At the PBEsol level, neutral C in an interstitial position (C_i) in rhombohedral LaZrN2 (lanthanum zirconium nitride) (space group R-3m) (28-atom simulation cell) shows a DOS within ~0.4 eV of EF of 0.249 states/eV per atom.

According to vdW-DF2, Ti3NiS6 (space group R-3) has a DOS within ~0.2 eV of EF of 0.384 states/eV per atom.

At the r2SCAN level, rhombohedral Pd-Ni compound Pd3Ni4(11-20) surface (space group R3m) (slab thickness = 3.9 Å) shows a DOS within ~0.2 eV of EF of 0.879 states/eV per atom, a spin polarization P close to the Fermi level of -58.06 % and a largest on-site spin moment of 1.145 μ_B.

At the r2SCAN level, tetragonal Sr-Zn compound Sr4Zn(101) surface (space group I4/m) (slab thickness = 3.7 Å) shows a γ_surf of 0.50 J/m².

According to rev-vdW-DF2, Ti2V2GeSi (space group P4mm) has a DOS within ~0.4 eV of EF of 0.604 states/eV per atom.

At the r2SCAN level, orthorhombic In4Al2B2Sb5As3 (space group Imm2) shows an average Sb nearest-neighbor distance of 2.388 Å.

According to r2SCAN+D3(BJ), Pt substituting for Ir (Pt_Ir) in monoclinic Sc-Ir-Bi compound Sc4IrBi2 (space group C2/c) (1 in every 4 substituted) has a DOS within ~0.4 eV of EF of 0.599 states/eV per atom.

According to PET-MAD-S 1.6 (machine-learned potential), tetragonal Mg-La-Zn-In compound MgLaZn2In (space group I-4m2) has an elastic tensor component C44 of 38.22 GPa, a νH of 0.310, a polycrystalline longitudinal sound velocity of 4.017 km s⁻¹, a polycrystalline transverse sound velocity of 2.108 km s⁻¹ and a Debye temperature from elastic wave velocities of 250.7 K.

At the r2SCAN level, the (110) surface of La2RhSn4 (space group Amm2) (8.1 Å film) shows a DOS within ~0.2 eV of EF of 0.635 states/eV per atom.

According to HSE06, the neutral Si vacancy (Vac_Si) in orthorhombic V5Ga2Si (vanadium gallium silicide) (space group Fmmm) (32-atom simulation cell) has a DOS within ~0.4 eV of EF of 0.444 states/eV per atom.

At the HSE06+D3(BJ) level, a two-dimensional structure of monoclinic AsP (space group C2/m) (2L) shows a VBM depth below vacuum of 5.64 eV.

According to PBEsol, tetragonal ScNb2Si2 (scandium niobium silicide) (space group P4/mbm) has a DOS within ~0.2 eV of EF of 0.458 states/eV per atom, a polycrystalline shear modulus in the Voigt-Reuss-Hill approximation of 121.0 GPa, a modulus of elasticity (Hill average) of 292.5 GPa, an elastic tensor component C11 of 330.3 GPa, an elastic tensor component C12 of 71.10 GPa and an elastic tensor component C13 of 103.0 GPa.

At the r2SCAN+SOC level, rhombohedral Mg-Zr-Cu compound Mg3ZrCu4 (space group R-3m) shows a DOS within ~0.4 eV of EF of 0.418 states/eV per atom.

According to LDA, tetragonal InGaAsSb (space group P4mm) has a DOS within ~0.4 eV of EF of 0.390 states/eV per atom.

According to PBEsol, In substituting for Sn in Pd2Sn (space group Pnma) (1 in 8) has a substitutional energy of 0.02 eV.

At the r2SCAN level, Au substituting for Rh (Au_Rh) in tetragonal Ru-Rh-Al compound Ru2RhAl3 (space group P4/mmm) (1 in every 4 substituted) shows a substitutional energy of 1.13 eV.

At the r2SCAN level, Os substituting for Ru (Os_Ru) in monoclinic BaRuO4F (space group C2/m) (1 in every 4 substituted) shows a calculated width of the largest electronic gap close to EF of 1.972 eV and a calculated energy of the lowest unoccupied state relative to the highest occupied state of 0.000 eV.

According to PBEsol, tetragonal Fe-Co-Pd compound Fe3Co2Pd (space group P4/mmm) has a DOS within ~0.4 eV of EF of 0.846 states/eV per atom, a spin polarization P close to the Fermi level of -60.15 % and a largest on-site spin moment of 2.813 μ_B.

According to r2SCAN, a neutral Sb vacancy (site 4 of 6) in Ga5Al3As2Sb6 (space group Pm) (32-atom cell, from the pure elements) has a ΔEf of 3.23 eV.

At the PBEsol level, Sb substituting for Ge (Sb_Ge) in tetragonal tungsten digermanide (space group I4/mmm) (1 in every 18 substituted) shows a DOS within ~0.4 eV of EF of 0.277 states/eV per atom.

According to LDA, hexagonal zinc telluride(10-10) surface (space group P6_3mc) (slab thickness = 11.1 Å) has a VBM depth below vacuum of 5.28 eV. Experiment gives ZnTe (phase not stated) an ionisation energy of 5.76 eV (photothreshold).

At the LDA level, a two-dimensional structure of hexagonal nickel dichloride (space group P6_3mc) (3L) shows an electron affinity of 5.61 eV.

According to r2SCAN, the neutral C vacancy (V_C) in hexagonal Zr2AuC (zirconium gold carbide) (space group P6_3/mmc) (32-atom simulation cell) has an average outward displacement of the defect's nearest neighbors of 0.070 Å and a largest atomic shift in the host crystal of 0.077 Å.

According to r2SCAN, cubic Ca-Sc-Zn-Ga compound CaScZnGa(110) surface (space group F-43m) (slab thickness = 12.2 Å) has a work function φ of 3.37 eV.